Computed values

- C10H5ClO3 (space group P-1, no. 2), under 2 GPa: rVV10 (remark: doubtful) directional harmonic mean hole mass ⟨1/m_h*⟩⁻¹ 7.152 m₀
- Br4 Ge1 Pb1 (space group P2/m, no. 10): SCAN+rVV10 directional harmonic mean hole mass ⟨1/m_h*⟩⁻¹ 1.030 m₀, energy relative to the C2 phase 4.58 meV atom⁻¹
- C6H2B2Cl2O4 (space group P-1): r2SCAN+D4 (remark: doubtful) directional harmonic mean hole mass ⟨1/m_h*⟩⁻¹ 2.059 m₀
- Ge2 H6 O2 S1 (space group Cmcm, no. 63): r2SCAN+D3(BJ) directional harmonic mean hole mass ⟨1/m_h*⟩⁻¹ 1.444 m₀